Computed values

At the r2SCAN level, AgAsBr2Hg2 in I-42d, tetragonal shows a volumetric mass density of 6.66 g/cm3, an energy relative to the most stable decomposition products of 20 meV per atom and a cohesion energy of 1.90 eV per atom.
At the r2SCAN level, ErMgGa3 in Cmcm shows a volumetric mass density of 6.61 g/cm3, an energy relative to the most stable decomposition products of 5 meV per atom and a total DOS at the Fermi energy of 0.35 per eV per atom.
At the r²SCAN, of the electrons alone, at long wavelengths level, O4PbU in R-3m, rhombohedral shows an optical anisotropy Δn of 0.020 and a refraction index of 2.675.
At the r2SCAN level, Ca3AsN in P63/mmc shows an electronic contribution to the dielectric constant of 8.13.
According to r²SCAN+rVV10, Cl6NiRb2 in I4/mmm, tetragonal has a calculated minimum direct energy gap of 0.40 eV.
According to optB86b-vdW, (NO2)H4F5 in C2 has a net spin moment of 0.0 μB/atom.
According to r2SCAN, CaO6SrTi2 in Cmcm, orthorhombic has a volumetric mass density of 4.59 g/cm3, an energy relative to the most stable decomposition products of 15 meV per atom and a cohesion energy of 6.46 eV per atom.
At the r2SCAN level, FeSbO4 in Cmmm shows an average electron effective mass of 1.28 m₀.
According to r²SCAN+rVV10, Li2N2Th in P-3, trigonal has a net spin moment of 0.0 μB/atom.
At the HSE06 level, AsGa4InP4 in Imm2, orthorhombic shows a net spin moment of 0.0 μB/atom.
According to an optimally tuned hybrid (PBE-based, with a spin-orbit correction), MgTe2Zn in P-4m2, tetragonal has an offset of the lowest direct gap above the band gap, calculated with the optimally tuned hybrid of 0.00 eV.
According to vdW-DF-cx, H2Li2Pd in I4/mmm, tetragonal has a net spin moment of 0.0 μB/atom.
According to r2SCAN, CuLuS2 in P3m1, trigonal has a volumetric mass density of 6.48 g/cm3, an energy relative to the most stable decomposition products of -19 meV per atom and a cohesion energy of 5.09 eV per atom.
According to r2SCAN, CaH2Pd in P4/mmm, tetragonal has an electron-phonon resistivity at 300 K of 8 μΩ-cm.
At the optB86b-vdW level, Cl4IZr in C2, monoclinic shows a net spin moment of 0.0 μB/atom.
According to r²SCAN+rVV10, OPb4Se3 in Pmmn, orthorhombic has a formation energy per atom of -0.8 eV per atom.
At the r²SCAN+D4 level, YBi2O3Cl3 in Pmmn shows a volume per atom of 18 Å³ per atom.
According to r2SCAN, Br2Li2OSr in Cmc2_1, orthorhombic has a calculated band gap Eg of 3.6 eV.
At the an independent-particle absorption spectrum with spin-orbit coupling (PBE, with HSE06's shift) level, LiN3Zr2 in C2/m, monoclinic (gap: HSE06, wavelength: 589, thickness: 500) shows a calculated absorption onset relative to the band gap with spin–orbit coupling of 0.76 eV, a variation of the optical absorption onset with polarisation (SOC included) of 0.18 eV, a linear absorption coefficient at a wavelength of 589 nm including spin-orbit effects of 0.55 per μm, an upper limit of solar power conversion efficiency (PCE) for a 500 nm film with SOC included of 13.9 %, a real part of the complex refractive index at 589 nm including spin-orbit effects of 3.57 and a SOC-included refractive-index anisotropy Δn at 589 nm of 0.214.
According to r2SCAN, Ni3Pt2AgGaTe2 in I4mm has a volume per atom of 18 Å³ per atom.
At the r2SCAN level, Cd2Ti3 in I4/mmm, tetragonal shows a formation energy per atom of 0.0 eV per atom.
According to r2SCAN, CaNaSb in F-43m, cubic has a volumetric mass density of 3.08 g/cm3, an energy relative to the most stable decomposition products of 6 meV per atom and a cohesion energy of 2.86 eV per atom.
According to r²SCAN+rVV10, BaH2S2 in P2_1/m, monoclinic has a volumetric mass density of 2.96 g/cm3 and a cohesion energy of 3.72 eV per atom.
At the r²SCAN+rVV10 level, I2K4O in I4/mmm, tetragonal shows a volume per atom of 34 Å³ per atom.